1. rhombohedral WSnZnBaO6 (R3m, rhombohedral): hybrid DFT (HSE06) calculated energy gap 3.3 eV
2. cubic CoZn3Te4 (P-43m, cubic): hybrid DFT (HSE06) calculated energy gap 2.1 eV